crystal & system & method & remark & outward kinetic energy left to the CuF once it has escaped (estimated after a recoil of 7.161 eV) [eV] \\
\hline
surface obtained by adding 9.1 F atoms per nm² to bare Cu(111) & recoil ejection of CuF from the surface, kick along the outward normal to the group CuF as a whole with ligands that it shared with its neighbours, which has 9 Cu-Cu, 1 Cu-F and 2 F-Cu bonds to the surface and whose Cu lies 1.33 Å below the highest atom, 0.66 nm² cell at 0 K & r²SCAN molecular dynamics & not checked against measurements & 1.74 \\